Computed values

* bare Mo(110), ordered monolayer of the thiol C12H10S (R-SH → RS* + ½ H2, R = biphenyl-4-yl), 4.77 molecules per nm², 2 per cell: optB88-vdW on rev-vdW-DF2 geometries (remark: this kind of calculation missed its lab check; such changes were mostly too negative; noisy by about 0.05 eV) work function change upon coating -1.61 eV